At the DD-PBE0 on HSE06 geometries level, substitutional Pt on the Si site (Pt_Si) in β-Si₃N₄ (charge -1, spin 1/2, about C1 symmetry, nucleus: N with 3 Si at 1.74 to 1.78 Å, 3.04 Å from the atom with the most spin) shows an isotropic hyperfine parameter A_iso of ¹⁴N of 6.81 MHz, an axial part b of the ¹⁴N hyperfine interaction (A∥ = a_iso + 2b) of 1.77 MHz, a ¹⁴N nuclear quadrupole coupling constant of -2.05 MHz and a net spin within the atom's Voronoi cell of 0.037 electrons.